r2SCAN+U gives Ba3 Mo2 O9 Ti1 (C2) an elastic tensor component C44 of 99.8 GPa, an elastic tensor component C55 of 106 GPa, an elastic tensor component C66 of 97.7 GPa, an elastic tensor component C15 of 11.9 GPa, an elastic tensor component C25 of -3.2 GPa and an elastic tensor component C35 of 4.5 GPa.

r2SCAN gives Fe1 Mg1 Y3 (C2/m) an elastic tensor component C44 of 15.3 GPa, an elastic tensor component C55 of 20.7 GPa, an elastic tensor component C66 of 17.6 GPa, an elastic tensor component C15 of 2.2 GPa, an elastic tensor component C25 of -3.5 GPa and an elastic tensor component C35 of 0.7 GPa.